Relaxed structures from a DFT study of the reaction Ge-O-H* + AlMe3 → Ge-O-AlMe2* + CH4 (next cycle's ligand exchange; following O-H* + GeCl4 → O-GeCl3* + HCl and then O-GeCl3* + H2O → O-GeCl2(OH)* + HCl and then O-GeCl2(OH)* + H2O → O-GeCl(OH)2* + HCl and then O-GeCl(OH)2* + H2O → O-Ge(OH)3* + HCl; the grafted Ge is bonded to one O of the surface) on α-cristobalite SiO2(101) with 4.9 single silanols per nm²

They can include metastable forms, forms that only their symmetry keeps from distorting, and reference structures, such as a clean host or a free molecule. Many lattices were held, and may come from another functional. Learned potentials proposed many of the starting structures, and made any amorphous part.

A slab (1 Al, 3 C, 1 Ge, 27 H, 67 O and 32 Si atoms), relaxed in r2SCAN+rVV10 with the first 40 atoms held:
131
Lattice="12.8567 0 0 -2.0524 12.6918 0 0 0 27.5" pbc="T T F"
H 7.08 2.814 6
H 3.353 5.987 6
H -0.375 9.16 6
H 8.755 12.333 6
H 1.73 0.184 6.474
H 10.859 3.357 6.474
H 7.132 6.53 6.474
H 3.405 9.703 6.474
O 5.86 1.102 7.332
O 2.133 4.275 7.332
O 11.262 7.448 7.332
O 7.535 10.621 7.332
Si 6.589 2.542 7.355
Si 2.862 5.715 7.355
Si -0.866 8.888 7.355
Si 8.264 12.061 7.355
Si 2.254 0.294 7.843
O 9.266 0.518 7.774
Si 11.383 3.467 7.843
O 5.539 3.691 7.774
Si 7.656 6.64 7.843
O 1.812 6.864 7.774
Si 3.929 9.813 7.843
O 10.942 10.037 7.774
O 0 2.816 7.898
O 9.129 5.989 7.898
O 5.402 9.162 7.898
O 1.675 12.335 7.898
Si 5.232 0.017 8.345
O 2.383 1.84 8.29
Si 1.505 3.19 8.345
O 11.512 5.013 8.29
Si 10.634 6.363 8.345
O 7.785 8.186 8.29
Si 6.907 9.536 8.345
O 4.058 11.358 8.29
O 7.806 2.577 8.414
O 4.078 5.75 8.414
O 0.351 8.923 8.414
O 9.48 12.096 8.414
Si 5.383 4.897 8.845
Si 10.775 11.237 8.849
Si 9.106 1.718 8.852
O 10.409 2.673 8.867
O 6.682 5.854 8.864
Si 1.651 8.063 8.852
O 2.95 9.025 8.865
O -0.774 12.189 8.869
O 5.206 0.626 9.847
O 1.528 3.803 9.838
O 10.68 7.022 9.815
O 6.937 10.205 9.814
O 8.904 1.144 10.349
O 5.232 4.32 10.345
O 1.481 7.448 10.336
O 10.535 10.645 10.331
O 9.312 5.303 11.224
O 5.472 8.553 11.202
Si 4.611 0.445 11.338
O 0.143 2.148 11.346
Si 0.904 3.573 11.307
Si 10.041 6.747 11.265
Si 6.286 9.948 11.261
O 1.747 11.743 11.434
O -0.122 4.776 11.637
O 8.982 7.915 11.612
O 5.278 11.15 11.643
O 3.634 1.68 11.71
Si 5.776 4.588 11.847
Si 11.078 10.799 11.846
Si 9.461 1.328 11.861
Si 1.99 7.669 11.859
O 10.923 0.672 12.015
O -0.31 10.143 11.961
O 7.227 3.935 12.095
O 3.468 7.06 12.093
O 5.91 6.16 12.182
O 2.106 9.244 12.186
O 9.601 2.888 12.255
Si 5.003 7.489 12.337
O -1.618 12.353 12.263
O 5.834 0.494 12.399
Si 12.452 1.038 12.398
O 2.089 3.649 12.409
Si 8.781 4.274 12.365
O 11.21 6.798 12.382
O 7.457 9.933 12.377
Si 1.192 10.557 12.389
Si 8.76 9.05 12.749
Si 3.455 2.878 12.788
O 4.715 3.878 12.833
Si -0.337 5.927 12.761
O 0.955 6.897 12.835
O 10.052 10.021 12.831
Si 5.081 12.301 12.761
O 8.43 0.564 12.85
O 8.991 4.957 13.828
O 5.215 8.162 13.805
O -0.238 1.638 13.894
O 1.287 10.974 13.931
H 9.889 4.909 14.189
O -0.715 5.254 14.195
H 6.114 8.107 14.163
O 8.383 8.351 14.17
O 4.74 11.632 14.217
O 3.296 2.294 14.299
H 8.787 7.499 14.371
H 5.039 10.73 14.389
H 0.225 1.074 14.535
H -0.198 4.501 14.498
H 2.322 1.151 14.98
H 3.978 2.532 14.952
H 3.38 12.169 15.155
O 1.886 0.351 15.367
Ge 1.041 11.787 15.437
H 5.616 2.968 15.711
O 2.65 12.547 15.709
O 0.665 10.567 16.607
H 7.719 0.402 16.736
C 5.145 2.768 16.688
H 4.149 3.233 16.702
Al 5.232 0.869 17.277
H 5.736 3.374 17.387
H 0.633 10.952 17.494
C 7.048 0.18 17.575
H 5.018 11.785 17.724
H 2.77 0.434 18.123
C 3.788 0.323 18.522
H 7.512 0.623 18.464
H 1.855 11.985 18.888
H 3.803 0.953 19.421

A slab (1 Al, 3 C, 1 Ge, 27 H, 67 O and 32 Si atoms), relaxed in r2SCAN+rVV10 with the first 40 atoms held:
131
Lattice="12.8567 0 0 -2.0524 12.6918 0 0 0 27.5" pbc="T T F"
H 7.08 2.814 6
H 3.353 5.987 6
H -0.375 9.16 6
H 8.755 12.333 6
H 1.73 0.184 6.474
H 10.859 3.357 6.474
H 7.132 6.53 6.474
H 3.405 9.703 6.474
O 5.86 1.102 7.332
O 2.133 4.275 7.332
O 11.262 7.448 7.332
O 7.535 10.621 7.332
Si 6.589 2.542 7.355
Si 2.862 5.715 7.355
Si -0.866 8.888 7.355
Si 8.264 12.061 7.355
Si 2.254 0.294 7.843
O 9.266 0.518 7.774
Si 11.383 3.467 7.843
O 5.539 3.691 7.774
Si 7.656 6.64 7.843
O 1.812 6.864 7.774
Si 3.929 9.813 7.843
O 10.942 10.037 7.774
O 0 2.816 7.898
O 9.129 5.989 7.898
O 5.402 9.162 7.898
O 1.675 12.335 7.898
Si 5.232 0.017 8.345
O 2.383 1.84 8.29
Si 1.505 3.19 8.345
O 11.512 5.013 8.29
Si 10.634 6.363 8.345
O 7.785 8.186 8.29
Si 6.907 9.536 8.345
O 4.058 11.358 8.29
O 7.806 2.577 8.414
O 4.078 5.75 8.414
O 0.351 8.923 8.414
O 9.48 12.096 8.414
Si 9.105 1.719 8.848
O 10.41 2.672 8.867
Si 5.381 4.894 8.852
O 6.681 5.851 8.864
Si 1.65 8.062 8.853
O 2.951 9.023 8.867
Si 10.776 11.239 8.851
O -0.772 12.189 8.869
O 5.238 0.641 9.836
O 1.548 3.816 9.832
O 10.669 7.009 9.822
O 6.924 10.19 9.822
O 8.895 1.133 10.337
O 1.467 7.455 10.339
O 10.542 10.671 10.343
O 5.215 4.318 10.352
O 9.278 5.297 11.228
O 5.503 8.495 11.216
Si 4.618 0.414 11.308
O 0.163 2.123 11.272
Si 0.915 3.557 11.29
Si 10.028 6.732 11.272
Si 6.284 9.911 11.271
O 1.778 11.692 11.329
O -0.126 4.746 11.625
O 8.986 7.91 11.634
O 3.615 1.623 11.676
O 5.255 11.094 11.667
Si 9.445 1.318 11.848
Si 5.735 4.531 11.873
Si 1.971 7.656 11.866
Si 11.074 10.824 11.863
O 10.912 0.665 12
O -0.312 10.173 11.982
O 7.203 3.901 12.098
O 3.45 7.051 12.089
O 9.586 2.877 12.243
O 2.082 9.225 12.223
O 5.856 6.097 12.252
O -1.638 12.374 12.307
O 5.82 0.447 12.394
Si 12.438 1.07 12.355
O 2.073 3.599 12.419
Si 8.753 4.256 12.363
O 11.198 6.759 12.389
Si 4.988 7.454 12.355
O 7.457 9.924 12.383
Si 1.208 10.572 12.352
O 8.419 0.546 12.829
Si 3.413 2.781 12.799
O 4.693 3.766 12.84
Si -0.346 5.887 12.757
O 0.936 6.87 12.832
Si 8.765 9.054 12.761
O 10.05 10.032 12.833
Si 5.078 12.269 12.764
O -0.242 1.803 13.797
O 8.97 4.923 13.832
O 5.179 8.156 13.814
O 1.337 11.114 13.851
H 9.873 4.887 14.179
O -0.702 5.188 14.184
H 6.071 8.102 14.187
O 8.392 8.379 14.195
O 4.796 11.646 14.25
O 3.169 2.143 14.275
H -0.248 4.363 14.392
H 8.856 7.574 14.45
H 4.934 10.699 14.375
H 12.273 1.302 14.557
H 3.942 1.735 14.716
H 9.135 12.285 14.771
H 1.901 0.892 15.093
H -0.887 9.771 15.091
H 3.47 12.584 15.182
Ge 1.346 11.816 15.429
O 4.696 0.29 15.528
O 1.857 0.041 15.578
H 10.401 9.595 15.813
C 9.414 12.571 15.794
H 11.175 0.926 15.96
C -1.449 9.988 16.01
H 8.706 12.016 16.429
Al -1.716 11.903 16.516
O 1.487 10.653 16.699
H -1.052 9.334 16.801
H 0.679 10.12 16.761
C -1.36 12.397 18.379
H 0.616 0.786 18.549
H -0.36 12.095 18.712
H 10.785 11.926 19.068

A slab (1 Al, 3 C, 1 Ge, 27 H, 67 O and 32 Si atoms), relaxed in r2SCAN+rVV10 with the first 40 atoms held:
131
Lattice="12.8567 0 0 -2.0524 12.6918 0 0 0 27.5" pbc="T T F"
H 7.08 2.814 6
H 3.353 5.987 6
H -0.375 9.16 6
H 8.755 12.333 6
H 1.73 0.184 6.474
H 10.859 3.357 6.474
H 7.132 6.53 6.474
H 3.405 9.703 6.474
O 5.86 1.102 7.332
O 2.133 4.275 7.332
O 11.262 7.448 7.332
O 7.535 10.621 7.332
Si 6.589 2.542 7.355
Si 2.862 5.715 7.355
Si -0.866 8.888 7.355
Si 8.264 12.061 7.355
Si 2.254 0.294 7.843
O 9.266 0.518 7.774
Si 11.383 3.467 7.843
O 5.539 3.691 7.774
Si 7.656 6.64 7.843
O 1.812 6.864 7.774
Si 3.929 9.813 7.843
O 10.942 10.037 7.774
O 0 2.816 7.898
O 9.129 5.989 7.898
O 5.402 9.162 7.898
O 1.675 12.335 7.898
Si 5.232 0.017 8.345
O 2.383 1.84 8.29
Si 1.505 3.19 8.345
O 11.512 5.013 8.29
Si 10.634 6.363 8.345
O 7.785 8.186 8.29
Si 6.907 9.536 8.345
O 4.058 11.358 8.29
O 7.806 2.577 8.414
O 4.078 5.75 8.414
O 0.351 8.923 8.414
O 9.48 12.096 8.414
Si 9.102 1.718 8.848
Si 5.383 4.896 8.847
O 10.41 2.668 8.868
O 6.682 5.854 8.864
Si 1.651 8.064 8.854
O 2.952 9.024 8.867
Si 10.775 11.238 8.851
O -0.772 12.187 8.87
O 5.235 0.609 9.849
O 1.541 3.814 9.838
O 10.681 7.018 9.816
O 6.937 10.199 9.816
O 8.863 1.136 10.334
O 5.233 4.321 10.349
O 1.475 7.465 10.345
O 10.527 10.662 10.338
O 9.319 5.281 11.216
O 5.497 8.517 11.198
Si 4.643 0.415 11.335
O 0.191 2.098 11.27
Si 0.921 3.542 11.305
Si 10.05 6.725 11.267
Si 6.296 9.922 11.264
O 1.784 11.71 11.44
O 8.992 7.888 11.631
O 3.661 1.651 11.675
O -0.12 4.719 11.675
O 5.276 11.111 11.658
Si 9.451 1.305 11.832
O 10.912 0.632 11.914
Si 5.773 4.562 11.858
Si 1.983 7.657 11.874
O -0.312 10.157 11.944
Si 11.07 10.805 11.855
O 7.232 3.922 12.097
O 3.468 7.059 12.086
O 9.602 2.859 12.239
O 5.893 6.129 12.222
Si 12.422 1.044 12.33
Si 5.004 7.472 12.341
O 2.082 9.224 12.251
O -1.644 12.352 12.306
O 5.855 0.467 12.41
O 2.094 3.592 12.424
Si 8.79 4.25 12.357
O 11.224 6.761 12.376
O 7.468 9.912 12.377
Si 1.183 10.553 12.402
O 8.449 0.535 12.844
Si 3.462 2.819 12.78
O 4.721 3.822 12.832
Si -0.334 5.887 12.784
O 0.965 6.851 12.838
Si 8.77 9.03 12.759
O 10.061 10.002 12.835
Si 5.102 12.268 12.774
O 12.521 1.794 13.759
O 9.017 4.923 13.822
O 5.205 8.17 13.802
O 1.21 11.01 13.939
H 9.924 4.893 14.163
O -0.736 5.266 14.23
H 6.101 8.115 14.166
O 8.392 8.343 14.185
O 4.799 11.612 14.241
O 3.284 2.19 14.275
H 8.806 7.499 14.399
H 4.989 10.672 14.355
H 12.207 1.321 14.548
H -0.19 4.587 14.645
H 4.066 1.772 14.686
H 2.181 1.148 14.964
H 3.41 12.407 15.179
H 9.866 11.877 15.25
Ge 1.189 11.85 15.445
O 4.672 0.171 15.54
O 1.901 0.345 15.485
H 10.919 0.582 15.668
H 0.884 3.078 15.695
C 9.675 12.623 16.034
C 0.635 2.744 16.712
O 0.943 10.668 16.684
Al 0.522 0.766 16.789
H 9.212 12.065 16.858
H -0.312 3.224 16.988
H 1.404 3.16 17.372
H 0.537 11.065 17.471
C -0.897 12.565 18.436
H -1.096 11.485 18.477
H 2.215 0.044 18.671
H 0.613 0.287 19.296

A slab (1 Ge, 18 H, 67 O and 32 Si atoms), relaxed in r2SCAN+rVV10 with the first 40 atoms held:
118
Lattice="12.8567 0 0 -2.0524 12.6918 0 0 0 27.5" pbc="T T F"
H 7.08 2.814 6
H 3.353 5.987 6
H -0.375 9.16 6
H 8.755 12.333 6
H 1.73 0.184 6.474
H 10.859 3.357 6.474
H 7.132 6.53 6.474
H 3.405 9.703 6.474
O 5.86 1.102 7.332
O 2.133 4.275 7.332
O 11.262 7.448 7.332
O 7.535 10.621 7.332
Si 6.589 2.542 7.355
Si 2.862 5.715 7.355
Si -0.866 8.888 7.355
Si 8.264 12.061 7.355
Si 2.254 0.294 7.843
O 9.266 0.518 7.774
Si 11.383 3.467 7.843
O 5.539 3.691 7.774
Si 7.656 6.64 7.843
O 1.812 6.864 7.774
Si 3.929 9.813 7.843
O 10.942 10.037 7.774
O 0 2.816 7.898
O 9.129 5.989 7.898
O 5.402 9.162 7.898
O 1.675 12.335 7.898
Si 5.232 0.017 8.345
O 2.383 1.84 8.29
Si 1.505 3.19 8.345
O 11.512 5.013 8.29
Si 10.634 6.363 8.345
O 7.785 8.186 8.29
Si 6.907 9.536 8.345
O 4.058 11.358 8.29
O 7.806 2.577 8.414
O 4.078 5.75 8.414
O 0.351 8.923 8.414
O 9.48 12.096 8.414
Si 5.384 4.897 8.846
Si 10.774 11.237 8.848
Si 9.104 1.718 8.851
O 10.41 2.671 8.867
O 6.682 5.854 8.864
Si 1.651 8.063 8.854
O 2.95 9.024 8.866
O -0.773 12.187 8.87
O 1.541 3.794 9.844
O 10.687 7.022 9.814
O 6.94 10.207 9.812
O 5.208 0.609 9.852
O 8.887 1.147 10.346
O 5.235 4.323 10.346
O 1.477 7.46 10.343
O 10.517 10.65 10.329
O 9.329 5.284 11.208
O 5.483 8.543 11.19
O 0.171 2.127 11.345
Si 0.924 3.557 11.315
Si 10.05 6.733 11.26
Si 6.294 9.94 11.26
Si 4.635 0.442 11.351
O 1.77 11.744 11.494
O -0.113 4.752 11.642
O 8.983 7.891 11.614
O 3.666 1.683 11.712
O 5.284 11.137 11.652
Si 11.077 10.787 11.838
Si 9.462 1.32 11.852
Si 5.777 4.586 11.85
Si 1.988 7.669 11.868
O -0.307 10.136 11.908
O 10.927 0.663 11.964
O 7.233 3.939 12.093
O 3.469 7.061 12.087
O 5.908 6.157 12.194
O 2.099 9.238 12.225
O 9.603 2.877 12.26
Si 5.004 7.489 12.33
O -1.623 12.336 12.278
O 5.87 0.502 12.396
Si 12.447 1.024 12.383
O 2.095 3.634 12.434
Si 8.789 4.267 12.355
O 11.219 6.781 12.378
O 7.468 9.918 12.372
Si 1.173 10.548 12.41
Si 8.767 9.03 12.746
Si 3.466 2.864 12.808
O 4.722 3.872 12.834
Si -0.331 5.908 12.759
O 0.959 6.879 12.837
O 10.064 9.996 12.827
Si 5.102 12.288 12.773
O 8.455 0.547 12.856
O 9.01 4.964 13.813
O 5.207 8.181 13.793
O 12.563 1.627 13.885
O 1.158 10.92 13.968
H 6.107 8.14 14.15
H 9.916 4.927 14.156
O -0.71 5.232 14.193
O 8.396 8.329 14.169
O 4.778 11.625 14.232
O 3.286 2.29 14.317
H 8.755 7.449 14.331
H 4.915 10.673 14.323
H 0.149 1.048 14.529
H -0.231 4.437 14.452
H 4.023 1.765 14.698
H 2.121 1.21 15.005
H 3.283 12.421 15.132
O 1.75 0.371 15.367
Ge 1.028 11.917 15.382
O 4.55 0.204 15.47
O 0.816 10.772 16.679
H 0.499 11.201 17.481

A slab (1 Al, 2 C, 1 Ge, 23 H, 67 O and 32 Si atoms), relaxed in r2SCAN+rVV10 with the first 40 atoms held:
126
Lattice="12.8567 0 0 -2.0524 12.6918 0 0 0 27.5" pbc="T T F"
H 7.08 2.814 6
H 3.353 5.987 6
H -0.375 9.16 6
H 8.755 12.333 6
H 1.73 0.184 6.474
H 10.859 3.357 6.474
H 7.132 6.53 6.474
H 3.405 9.703 6.474
O 5.86 1.102 7.332
O 2.133 4.275 7.332
O 11.262 7.448 7.332
O 7.535 10.621 7.332
Si 6.589 2.542 7.355
Si 2.862 5.715 7.355
Si -0.866 8.888 7.355
Si 8.264 12.061 7.355
Si 2.254 0.294 7.843
O 9.266 0.518 7.774
Si 11.383 3.467 7.843
O 5.539 3.691 7.774
Si 7.656 6.64 7.843
O 1.812 6.864 7.774
Si 3.929 9.813 7.843
O 10.942 10.037 7.774
O 0 2.816 7.898
O 9.129 5.989 7.898
O 5.402 9.162 7.898
O 1.675 12.335 7.898
Si 5.232 0.017 8.345
O 2.383 1.84 8.29
Si 1.505 3.19 8.345
O 11.512 5.013 8.29
Si 10.634 6.363 8.345
O 7.785 8.186 8.29
Si 6.907 9.536 8.345
O 4.058 11.358 8.29
O 7.806 2.577 8.414
O 4.078 5.75 8.414
O 0.351 8.923 8.414
O 9.48 12.096 8.414
Si 9.105 1.72 8.848
Si 5.383 4.897 8.85
Si 10.773 11.235 8.849
O 10.411 2.67 8.868
O 6.682 5.854 8.862
Si 1.65 8.064 8.855
O 2.951 9.024 8.866
O -0.773 12.186 8.87
O 1.548 3.8 9.841
O 10.686 7.019 9.816
O 6.952 10.21 9.81
O 5.197 0.598 9.856
O 8.882 1.147 10.343
O 1.478 7.465 10.345
O 10.511 10.639 10.323
O 5.237 4.341 10.358
O 9.352 5.267 11.217
O 5.52 8.505 11.166
Si 0.951 3.557 11.321
Si 10.064 6.72 11.268
Si 6.319 9.906 11.252
Si 4.639 0.437 11.364
O 0.217 2.119 11.352
O 1.793 11.737 11.548
O 8.991 7.871 11.63
O 5.276 11.081 11.649
O 3.686 1.678 11.74
O -0.099 4.741 11.653
Si 9.498 1.311 11.833
Si 11.092 10.772 11.826
O 10.963 0.661 11.906
Si 5.785 4.58 11.866
Si 1.995 7.667 11.869
O -0.292 10.117 11.867
O 7.247 3.933 12.08
O 3.481 7.061 12.071
O 5.915 6.148 12.242
O 2.112 9.232 12.243
O 9.609 2.858 12.273
Si 5.013 7.483 12.325
O -1.599 12.32 12.258
O 5.918 0.502 12.368
Si 12.474 1.009 12.372
O 2.128 3.65 12.429
Si 8.8 4.254 12.363
O 11.237 6.775 12.378
O 7.484 9.907 12.368
Si 1.166 10.532 12.437
Si 5.141 12.285 12.702
O 8.514 0.489 12.832
Si 3.478 2.859 12.84
Si -0.316 5.899 12.767
O 0.977 6.869 12.841
Si 8.786 9.021 12.753
O 10.083 9.984 12.822
O 4.745 3.856 12.853
O 9.011 4.949 13.82
O 5.196 8.241 13.765
O 12.54 1.588 13.881
O 1.084 10.864 13.997
H 9.904 4.888 14.191
O -0.699 5.237 14.205
H 6.079 8.169 14.158
O 8.4 8.342 14.181
H 4.853 10.599 14.205
O 4.834 11.572 14.188
O 3.275 2.293 14.339
H 8.781 7.479 14.381
H 0.14 1.009 14.52
H -0.197 4.469 14.5
H 3.965 1.685 14.715
H 7.048 2.061 14.926
H 2.058 1.185 14.987
O 4.529 0.197 15.34
O 1.689 0.325 15.288
Ge 1.019 11.938 15.386
H 8.337 1.239 15.801
C 7.258 1.424 15.795
Al 4.14 12.484 15.783
H 3.79 10.056 16.627
H 7.034 2.034 16.678
O 0.778 10.957 16.808
H 1.569 10.452 17.029
C 4.231 10.978 17.035
H 5.261 10.719 17.305
H 3.713 11.187 17.979

A slab (1 Al, 2 C, 1 Ge, 23 H, 67 O and 32 Si atoms), relaxed in r2SCAN+rVV10 with the first 40 atoms held:
126
Lattice="12.8567 0 0 -2.0524 12.6918 0 0 0 27.5" pbc="T T F"
H 7.08 2.814 6
H 3.353 5.987 6
H -0.375 9.16 6
H 8.755 12.333 6
H 1.73 0.184 6.474
H 10.859 3.357 6.474
H 7.132 6.53 6.474
H 3.405 9.703 6.474
O 5.86 1.102 7.332
O 2.133 4.275 7.332
O 11.262 7.448 7.332
O 7.535 10.621 7.332
Si 6.589 2.542 7.355
Si 2.862 5.715 7.355
Si -0.866 8.888 7.355
Si 8.264 12.061 7.355
Si 2.254 0.294 7.843
O 9.266 0.518 7.774
Si 11.383 3.467 7.843
O 5.539 3.691 7.774
Si 7.656 6.64 7.843
O 1.812 6.864 7.774
Si 3.929 9.813 7.843
O 10.942 10.037 7.774
O 0 2.816 7.898
O 9.129 5.989 7.898
O 5.402 9.162 7.898
O 1.675 12.335 7.898
Si 5.232 0.017 8.345
O 2.383 1.84 8.29
Si 1.505 3.19 8.345
O 11.512 5.013 8.29
Si 10.634 6.363 8.345
O 7.785 8.186 8.29
Si 6.907 9.536 8.345
O 4.058 11.358 8.29
O 7.806 2.577 8.414
O 4.078 5.75 8.414
O 0.351 8.923 8.414
O 9.48 12.096 8.414
Si 9.105 1.72 8.848
Si 5.383 4.897 8.85
Si 10.773 11.236 8.849
O 10.411 2.67 8.868
O 6.683 5.854 8.862
Si 1.65 8.064 8.854
O 2.951 9.024 8.866
O -0.773 12.187 8.87
O 1.549 3.8 9.841
O 10.685 7.019 9.816
O 6.951 10.21 9.81
O 5.196 0.597 9.857
O 8.883 1.149 10.344
O 1.478 7.462 10.344
O 10.513 10.642 10.325
O 5.236 4.341 10.357
O 9.352 5.268 11.218
O 5.516 8.508 11.167
Si 0.951 3.558 11.321
Si 10.064 6.721 11.268
Si 6.316 9.908 11.251
Si 4.639 0.439 11.364
O 0.215 2.12 11.35
O 8.99 7.872 11.631
O 5.276 11.085 11.649
O 1.79 11.742 11.553
O 3.687 1.682 11.737
O -0.097 4.744 11.652
Si 9.497 1.313 11.834
Si 11.091 10.776 11.83
O 10.962 0.663 11.909
Si 5.785 4.582 11.865
Si 1.995 7.668 11.867
O -0.294 10.121 11.876
O 7.246 3.934 12.08
O 3.48 7.06 12.072
O 5.916 6.15 12.238
O 2.112 9.234 12.235
O 9.608 2.86 12.275
Si 5.012 7.484 12.325
O -1.601 12.324 12.263
O 5.917 0.504 12.368
Si 12.474 1.013 12.374
O 2.127 3.649 12.43
Si 8.799 4.256 12.363
O 11.238 6.776 12.378
O 7.482 9.908 12.367
Si 1.167 10.532 12.441
Si 5.14 12.287 12.704
O 8.513 0.491 12.832
Si 3.479 2.861 12.839
Si -0.315 5.901 12.767
O 0.976 6.874 12.842
Si 8.783 9.022 12.753
O 10.08 9.986 12.823
O 4.743 3.861 12.853
O 9.007 4.953 13.82
O 5.195 8.238 13.766
O 12.541 1.598 13.881
O 1.095 10.855 14.004
H 9.899 4.889 14.193
O -0.696 5.237 14.204
H 6.079 8.168 14.158
O 8.398 8.344 14.182
H 4.86 10.602 14.212
O 4.832 11.575 14.19
O 3.28 2.293 14.339
H 8.77 7.475 14.375
H 0.14 1.021 14.522
H -0.204 4.459 14.49
H 3.97 1.686 14.714
H 7.047 2.053 14.877
H 2.067 1.189 14.988
O 4.53 0.193 15.346
O 1.695 0.332 15.293
Ge 1.018 11.937 15.389
H 8.329 1.27 15.798
C 7.248 1.442 15.768
Al 4.146 12.491 15.787
H 7.001 2.074 16.629
H 3.883 10.06 16.642
O 0.766 10.96 16.812
H 1.455 10.294 16.915
C 4.273 11.002 17.054
H 5.306 10.792 17.354
H 3.715 11.196 17.977

A slab (1 Al, 2 C, 1 Ge, 23 H, 67 O and 32 Si atoms), relaxed in r2SCAN+rVV10 with the first 40 atoms held:
126
Lattice="12.8567 0 0 -2.0524 12.6918 0 0 0 27.5" pbc="T T F"
H 7.08 2.814 6
H 3.353 5.987 6
H -0.375 9.16 6
H 8.755 12.333 6
H 1.73 0.184 6.474
H 10.859 3.357 6.474
H 7.132 6.53 6.474
H 3.405 9.703 6.474
O 5.86 1.102 7.332
O 2.133 4.275 7.332
O 11.262 7.448 7.332
O 7.535 10.621 7.332
Si 6.589 2.542 7.355
Si 2.862 5.715 7.355
Si -0.866 8.888 7.355
Si 8.264 12.061 7.355
Si 2.254 0.294 7.843
O 9.266 0.518 7.774
Si 11.383 3.467 7.843
O 5.539 3.691 7.774
Si 7.656 6.64 7.843
O 1.812 6.864 7.774
Si 3.929 9.813 7.843
O 10.942 10.037 7.774
O 0 2.816 7.898
O 9.129 5.989 7.898
O 5.402 9.162 7.898
O 1.675 12.335 7.898
Si 5.232 0.017 8.345
O 2.383 1.84 8.29
Si 1.505 3.19 8.345
O 11.512 5.013 8.29
Si 10.634 6.363 8.345
O 7.785 8.186 8.29
Si 6.907 9.536 8.345
O 4.058 11.358 8.29
O 7.806 2.577 8.414
O 4.078 5.75 8.414
O 0.351 8.923 8.414
O 9.48 12.096 8.414
Si 9.106 1.721 8.845
Si 5.377 4.896 8.843
Si 10.776 11.236 8.85
O 10.41 2.674 8.869
O 6.684 5.846 8.865
Si 1.653 8.063 8.853
O 2.951 9.027 8.865
O -0.773 12.188 8.869
O 5.21 0.618 9.847
O 1.549 3.815 9.834
O 10.686 6.972 9.839
O 6.951 10.213 9.812
O 8.896 1.141 10.339
O 5.171 4.322 10.334
O 1.505 7.458 10.342
O 10.541 10.643 10.331
O 5.616 8.449 11.175
Si 0.988 3.57 11.327
Si 10.132 6.713 11.33
Si 6.361 9.876 11.267
Si 4.673 0.428 11.357
O 0.262 2.127 11.356
O 9.394 5.276 11.369
O 1.841 11.72 11.512
O -0.065 4.737 11.697
O 9.072 7.882 11.679
O 5.284 11.006 11.71
Si 9.53 1.284 11.821
O 3.705 1.642 11.772
Si 5.802 4.514 11.81
Si -1.712 10.786 11.826
O 11.008 0.66 11.871
O 7.255 3.815 11.875
Si 2.059 7.661 11.854
O -0.243 10.122 11.875
O 3.544 7.044 12.036
O 5.973 6.072 12.208
O 2.178 9.229 12.217
O -1.545 12.335 12.25
O 5.966 0.483 12.343
O 9.61 2.818 12.31
Si 5.085 7.417 12.314
Si 12.511 1.013 12.361
O 2.192 3.662 12.402
Si 8.75 4.187 12.369
O 11.328 6.784 12.411
O 7.543 9.912 12.365
Si 1.229 10.522 12.417
Si 5.173 12.258 12.708
O 8.571 0.426 12.81
Si 3.51 2.847 12.848
Si -0.227 5.9 12.821
O 1.051 6.891 12.846
Si 8.849 9.048 12.777
O 10.142 10.016 12.843
O 4.814 3.799 12.855
O 5.272 8.131 13.773
O 12.543 1.582 13.877
O 8.776 4.831 13.861
O 1.188 10.868 13.98
H 6.163 8.077 14.149
O 8.459 8.407 14.222
O 4.858 11.653 14.24
O -0.428 5.275 14.295
O 3.283 2.316 14.356
H -0.449 4.318 14.39
H 4.921 10.693 14.355
H 0.155 1.016 14.517
H 6.859 2.207 14.462
H 8.953 7.633 14.513
H 8.504 4.252 14.583
H 3.967 1.71 14.744
H 2.095 1.181 14.992
O 1.743 0.312 15.287
O 4.557 0.249 15.371
H 8.254 1.683 15.425
C 7.162 1.768 15.421
Ge 1.085 11.938 15.372
Al 6.27 0.045 15.752
H 6.88 2.485 16.203
H 1.078 9.976 16.526
O 0.906 10.895 16.76
H 4.126 10.535 17.084
C 4.602 11.515 17.22
H 5.676 11.336 17.348
H 4.229 11.896 18.176
